With r2SCAN+SOC, we obtain for an Ag atom occupying a Zn lattice site in Sc-Pt-Zn compound ScPt6Zn (space group P4/mmm, tetragonal) (1 in 4) (remark: doubtful: it includes the strain energy of another functional's geometry) an energy of substitution of 1.70 eV.
With HSE06+D3, we obtain for a sheet of GeAsSe (space group C2/m) (1 layer) an E_vac − E_CBM of 3.83 eV.
With r²SCAN, we obtain for neutral interstitial Sn in scandium tin nitride Sc6Sn2N (space group Fm-3m, cubic) (36-atom cell, from the pure elements) a formation energy E_f of 2.59 eV.
Calculations on a (001) film of YFe4Sn6 (about 9 Å thick (on the ordered crystal's own axes), with Ge for the outermost Sn) with HISS (remark: doubtful) yield an electron work function of 4.90 eV.
With r²SCAN, we obtain for a (101)-oriented surface of chromium ruthenium silicide CrRu5Si4 (space group P4/mmm, tetragonal) (8.5 Å film) (remark: not the ground state; doubtful) a surface energy γ of 2.81 J/m^2.
With vdW-DF-C09, we obtain for the zirconium silver selenide Zr2AgSe4 (space group I41/amd, tetragonal) an electronic density of states near the Fermi level (within about 0.4 eV) of 0.456 states/eV per atom.
With HSE12s, we obtain for Cr substituting for Al in Pt3Al (space group I4/mcm) (1 in 8) (remark: doubtful) a total magnetic moment per cell of 3.372 μ_B.
With r²SCAN, we obtain for the Pt-Au-Cu compound Pt2AuCu (space group R-3m, rhombohedral) an a of 2.774 angstrom, a c lattice constant of 27.01 angstrom, a calculated density of 18.01 g/cc, a mean nearest-neighbour distance of 2.655 angstrom and a min. internuclear distance of 2.615 angstrom.
With HSE, we obtain for Nb substituting for Te in Ag2TeSe4 (space group Pbam) (1 in 4) (remark: doubtful: it includes the strain energy of another functional's geometry) an energy of substitution of -2.53 eV.
Calculations on neutral interstitial Na in Na2AgSbBr6 (space group R3, rhombohedral) (30-atom cell, from the pure elements) with r²SCAN yield a formation energy E_f of -0.73 eV.
Calculations on a (100)-oriented surface of calcium nickel antimonide CaNi4Sb2 (space group P42/mnm, tetragonal) (7.5 Å film) with GGA-PBEsol yield an electron work function of 4.04 eV.
With SevenNet-0 (machine-learned potential), we obtain for Hf3Co2Si3 (space group Cmcm) a heat of formation of -0.87 eV atom⁻¹.